Simulation summary

* NiAuTe (No. 12), spin-unpolarized: r²SCAN+rVV10 theoretical density 11.78 g/cm³, cohesive energy per atom 3.85 eV per atom, density of states at the Fermi level 0.48 per eV per atom
* K2Ti5Te8 (No. 10): r2SCAN enthalpy of formation -0.9 eV per atom